We ran N12 on SnAgMg(110) surface [I4/mmm] (9.0 Å film) and found that its N(E) within ~0.2 eV of E$_{F}$ is 0.297 states/eV per atom.